{"compound": "Y2Ge3N4O3", "space_group": "No. 113", "system": "(100) slab, 11.7 Å thick layer", "method": "HSE", "calculated band gap [eV]": 3.34}
{"compound": "LaAlPbGe", "space_group": "No. 156", "method": "HSEsol", "density of states within about 0.4 eV of the Fermi energy [states/eV per atom]": 0.377, "maximum zone-centre phonon frequency ω_max of the modelled cell [cm⁻¹]": 294.1}
{"compound": "InSbSe3", "system": "neutral v_Se center (next to 3 In and 3 Sb) in a sheet, 20-atom supercell, referenced to the pure elements", "method": "DFT-LDA", "remark": "doubtful: it includes the strain energy of another functional's geometry", "E_form [eV]": 1.82}
{"compound": "Y4PdZn2Al", "system": "(10-10) film, about 7 Å thick ({211} on the underlying cubic axes), with Sn for the outermost Al", "method": "SG4", "density of states within about 0.2 eV of the Fermi energy [states/eV per atom]": 0.841}
{"compound": "Zn16CS15", "space_group": "P3m1", "method": "GGA-PBEsol", "calculated largest gap near EF [eV]": 1.911, "calculated HOMO-LUMO gap [eV]": 0.000}
{"compound": "GeBi2S4", "space_group": "No. 166", "method": "HSE", "remark": "doubtful", "hole effective mass (harmonic mean over directions) [m_e]": 0.547}
{"compound": "Sc4RuRh2Sn", "space_group": "No. 166", "system": "neutral Sc_Ru center, 32-atom supercell, referenced to the pure elements", "method": "PET-OMAD-S (machine-learned potential)", "E_form [eV]": 2.03}
{"compound": "PdNi4", "system": "(100) surface slab, t_film ≈ 7 Å, surface ∥ parent {211}_cubic, outermost Ni → Fe", "method": "WC", "work function Φ [eV]": 4.23}
{"compound": "RbBa2TaO5", "space_group": "Immm", "system": "(100) surface, 8.1 Å film", "method": "r²SCAN", "electron affinity χ [eV]": 0.67}
{"compound": "Ru2IrSi3", "space_group": "No. 123", "method": "GGA-PBEsol", "density of states within about 0.2 eV of the Fermi energy [states/eV per atom]": 0.518}
{"compound": "Ba6Pt2PdAu", "space_group": "No. 146", "system": "Mn_Pt center (site 1 of 2), 1-in-6 replacement", "method": "r²SCAN", "a-axis lattice constant [angstrom]": 7.999, "unit cell dimension c [angstrom]": 22.15, "average distance from the dopant site to its 6 nearest neighbors [angstrom]": 3.383, "relative change in volume per atom [%]": 1.053}
{"compound": "cooperite (PtS)", "system": "Sc_Pt center, 1-in-16 replacement", "method": "r²SCAN", "a-axis lattice constant [angstrom]": 3.504, "unit cell dimension c [angstrom]": 6.163, "average distance from the dopant site to its 4 nearest neighbors [angstrom]": 2.533, "relative change in volume per atom [%]": 1.351}
{"compound": "MoSi2", "space_group": "Pnma", "system": "Al substituting for Si (10-fold site), 1 in 16", "method": "vdW-DF2", "substitution energy E_sub [eV]": -0.20}
{"compound": "Ca2Rh3AlSi4", "space_group": "P-4m2", "method": "optPBE-vdW", "density of states within about 0.4 eV of the Fermi energy [states/eV per atom]": 0.508}
{"compound": "MgLa2Y", "space_group": "No. 12", "system": "(100) slab, 5.2 Å thick layer", "method": "GGA-PBEsol", "work function Φ [eV]": 3.13}
{"compound": "Hg2Zn3Se2S2Te", "space_group": "No. 6", "method": "r²SCAN", "crystallographic density Dx [g cm⁻³]": 6.247, "mean nearest-neighbour (NN) spacing [angstrom]": 2.463, "a-axis lattice constant [angstrom]": 7.149, "lattice parameter b [angstrom]": 4.137, "unit cell dimension c [angstrom]": 17.19, "lattice angle β of the conventional cell [°]": 98.03}
{"compound": "Rb2K2Cd2SnSi", "space_group": "Amm2", "method": "GGA-PBEsol", "formation energy per atom [eV per atom]": -0.10}
{"compound": "Pd7SnGe2", "space_group": "No. 139", "system": "(100) slab, 8.0 Å thick layer", "method": "HSE", "remark": "doubtful: it includes the strain energy of another functional's geometry", "surface energy σ [J/m^2]": 1.22}
{"compound": "La4Zn2O", "space_group": "I4/mmm", "method": "r²SCAN", "a-axis lattice constant [angstrom]": 5.058, "unit cell dimension c [angstrom]": 14.75, "crystallographic density Dx [g cm⁻³]": 6.182, "mean nearest-neighbour (NN) spacing [angstrom]": 2.687, "shortest interatomic distance d_min [angstrom]": 2.529}
{"compound": "MgCN2", "space_group": "No. 166", "system": "Rh_Mg center, 1-in-16 replacement", "method": "HSE", "calculated largest gap near EF [eV]": 1.714, "calculated HOMO-LUMO gap [eV]": 1.304, "cell spin magnetic moment [Bohr magnetons]": 1, "largest atomic spin magnetic moment [Bohr magnetons]": 0.696}
{"compound": "TiAl", "space_group": "P3m1", "method": "GGA-PBEsol", "density of states within about 0.4 eV of the Fermi energy [states/eV per atom]": 0.873}
{"compound": "TaNb2Se3", "space_group": "R32", "method": "HSE", "volume [Å3/atom]": 17.3}
{"compound": "HfTi2GeO8", "space_group": "Immm", "system": "P substituting for O (next to 1 Hf and 2 Ti), 1 in 32", "method": "SevenNet-l3i5 (machine-learned potential)", "substitution energy E_sub [eV]": 7.05}
{"compound": "NiAgBi2", "space_group": "P-3m1", "system": "(10-10) surface, 11.1 Å film", "method": "r²SCAN+rVV10", "surface energy σ [J/m^2]": 0.82}